Simulation summary

Task: estimate the r2SCAN meta-GGA result for the (101) surface of Ti3B4 in Immm (ending in B over Ti and B).
Answer: work function 5.0 eV

Q: What does r2SCAN meta-GGA give for AlZnPt2(001) surface in P4/mmm (terminated by half a plane of Zn, with Pt beneath)?
A: The work function is 4.1 eV.